Compound & System & Functional & Remark & Result \\
\hline
a-SiO$_2$ surface, OH coverage 4.1 nm⁻² & reaction O-H* + (O)2SiCl2* → (O)3SiCl* + HCl (later ligand exchange; following O-H* + SiCl4 → O-SiCl3* + HCl and then O-H* + O-SiCl3* → (O)2SiCl2* + HCl; the grafted Si is bonded to two O of the surface), surface cell area 1.45 nm² & transition-state theory on ωB97M-V//r²SCAN+rVV10 with a CCSD(T) cluster correction & r2SCAN+rVV10 missed its lab check on barriers; a higher saddle may lie on the way; may be largely strain; one patch of a glass that a learned potential made & log10 of the rate constant of crossing the barrier in s⁻¹ (100 °C) -15.1; log10 of the rate constant of crossing the barrier in s⁻¹ (200 °C) -9.4; log10 of the rate constant of crossing the barrier in s⁻¹ (300 °C) -5.6; log10 of the rate constant of crossing the barrier in s⁻¹ (400 °C) -3.0 \\
biaxially strained (+3.0%) clean Si(001)-(2×1) & reaction SiH4(g) → SiH3* + H* (dissociative adsorption) at the two atoms of one dimer (bare Si and bare Si), surface cell area 2.51 nm² & transition-state theory on rev-vdW-DF2//r²SCAN+rVV10 & r2SCAN+rVV10 missed its lab check on barriers & log10 of the rate constant of crossing the barrier in s⁻¹ (from the adsorbed state, 800 °C) 11.0 \\
Si0.5Ge0.5(100), with OH on each dimer's Si and H on its Ge, on alternate sides of the row & etch step (*Ge)(*GeH)(*Si)Si(OH) + HF(g) + HF(g) → (*Ge)(*GeH)SiF(OH) + *SiH + HF(g) (HF breaking the Si-Si back bond, with a second HF as the proton's relay), at the Si that starts bonded to O at 1.66, Si at 2.36, Ge at 2.40 and Ge at 2.47 Å, whose 2.36 Å bond breaks, 1.22 nm² cell & transition-state theory on rev-vdW-DF2//r²SCAN+rVV10 & r2SCAN+rVV10 missed its lab check on barriers; one random arrangement of the alloy & log10 of the rate constant of crossing the barrier in s⁻¹ (from the adsorbed state, 25 °C) -8.9; log10 of the rate constant of crossing the barrier in s⁻¹ (from the adsorbed state, 250 °C) 0.4; log10 of the rate constant of crossing the barrier in s⁻¹ (from the adsorbed state, 600 °C) 5.4 \\
otherwise H-saturated 4H-SiC(000$\bar{1}$) & reaction BH2* → BH* + H* (decomposition of an adsorbed fragment; the group's H moves to a surface C atom that is two bonds from its site) at two neighbouring top atoms (C-BH2 and bare C), surface cell area 0.98 nm² & transition-state theory on rev-vdW-DF2//r²SCAN+rVV10 & r2SCAN+rVV10 missed its lab check on barriers & log10 of the rate constant of crossing the barrier in s⁻¹ (1100 °C) 9.5; log10 of the rate constant of crossing the barrier in s⁻¹ (1350 °C) 10.1; log10 of the rate constant of crossing the barrier in s⁻¹ (1600 °C) 10.5 \\